BaZnAl3 (I4mm, no. 107), Ge dopant on an Al site (5-fold site), sublattice concentration 1/15 | PET-OMat-S (machine-learned potential) | substitution energy -0.47 eV
Y3CuAl3Si2 (P31m, no. 157), Sn dopant on an Al site, sublattice concentration 1/9 | hybrid DFT (HSE06) (remark: doubtful: it includes the strain energy of another functional's geometry) | substitution energy 0.34 eV